DFT results

Calculations on a free-standing (101) film of 8 cation layers cut from polar orthorhombic (Pca21) HfO2 (polar axis c, at +1.5% biaxial strain, with 1 × (OH⁻ added on the positive face and H⁺ added on the negative face) per 37 Å² cell) with HSE06 on r2SCAN+rVV10 geometries (remark: this method missed its lab check; sensitive to the arrangement of H; the k-mesh can miss a band edge) yield an ionisation energy (from the bulk band edge, polarization's positive face) of 8.43 eV and an ionisation energy (from the bulk band edge, polarization's negative face) of 6.59 eV.

With HSE06 on r2SCAN+rVV10 geometries, we obtain for a t-ZrO2 (100) slab in vacuum (P42/nmc, 8 cation layers) (indices for (a, b, c) = (3.6, 3.6, 5.2) Å, substitutional NH on O sites, 1 per 37 Å² on each side) (remark: not checked against measurements; it may have no barrier to the lower form; sensitive to the arrangement of H; only metastable; the k-mesh can miss a band edge) an ionisation energy (mean of both faces) of 6.46 eV, an electron affinity (mean of both faces) of 1.58 eV and a calculated band gap (counting any surface states) of 4.88 eV.

With one-shot HSE06 on r2SCAN+rVV10 orbitals and geometries, we obtain for a freestanding anatase (I41/amd) TiO2 (112) slab with 8 cation layers (no adsorbates) (remark: not checked against measurements; the k-mesh can miss a band edge) an ionisation energy (mean of both faces) of 8.86 eV.

With r2SCAN+rVV10, we obtain for a t-Hf0.5Zr0.5O2 (112) slab in vacuum (P42/nmc, 8 cation layers) (3.6 x 3.6 x 5.2 Å reference cell for hkl, interleaved Hf and Zr planes, top and bottom surfaces each with 5 H2O adsorbed per 37 Å² cell) (remark: not checked against measurements; the film left that phase as it relaxed, and what it became depends on the search; some molecules are loosely bound and turn easily; sensitive to the arrangement of H; the k-mesh can miss a band edge) an ionisation energy (mean of both faces) of 5.80 eV, an electron affinity (mean of both faces) of 1.09 eV and a calculated band gap (counting any surface states) of 4.71 eV.

With one-shot HSE06 on r2SCAN+rVV10 orbitals and geometries, we obtain for a free-standing (0001) film of 5 cation layers cut from layered hexagonal (P63/mmc) GaN (bare slab, Miller indices for a 3.3 × 3.3 × 4.7 Å cell) (remark: not checked against measurements; the k-mesh can miss a band edge) an ionisation energy (mean of both faces) of 5.85 eV, an electron affinity (mean of both faces) of 2.95 eV and a calculated band gap (counting any surface states) of 2.90 eV.

With r2SCAN+rVV10, we obtain for a freestanding (001)-oriented rutile SnO2 (P42/mnm) film 11 cation layers thick (no adsorbates) (remark: not checked against measurements; the k-mesh can miss a band edge) an ionisation energy (mean of both faces) of 6.64 eV, an electron affinity (mean of both faces) of 5.46 eV and a calculated band gap (counting any surface states) of 1.19 eV.

With one-shot HSE06 on r2SCAN+rVV10 orbitals and geometries, we obtain for a free-standing (0001) film of 8 cation layers cut from layered hexagonal (P63/mmc) ZnO (indexed on a 3.4 × 3.4 × 4.4 Å cell, bare) (remark: not checked against measurements; the k-mesh can miss a band edge) an ionisation energy (mean of both faces) of 6.81 eV, an electron affinity (mean of both faces) of 3.87 eV and a calculated band gap (counting any surface states) of 2.95 eV.

With one-shot HSE06 on r2SCAN+rVV10 orbitals and geometries, we obtain for an unsupported (001) nanosheet comprising 6 cationic layers of orthorhombic Pca21-HfO2 (polar axis c, 1×2 cell, with 2 × (OH⁻ added on the positive face and H⁺ added on the negative face), doped with 1 Y for Hf and 1 interstitial H per 52 Å² cell, dopants in the outermost cation layer at the polarization's positive face) (remark: not checked against measurements; sensitive to the arrangement of H; the k-mesh can miss a band edge) an ionisation energy (polarization's positive face) of 7.04 eV, an ionisation energy (polarization's negative face) of 6.52 eV, an electron affinity (polarization's positive face) of 1.84 eV, an electron affinity (polarization's negative face) of 1.32 eV and a calculated band gap (counting any surface states) of 5.19 eV.

Calculations on a free-standing (110) film of 9 cation layers cut from rock salt (Fm-3m) AlN (bare) with one-shot HSE06 on r2SCAN+rVV10 orbitals and geometries (remark: this method missed its lab check; the k-mesh can miss a band edge) yield an ionisation energy (from the bulk band edge, mean of both faces) of 6.05 eV.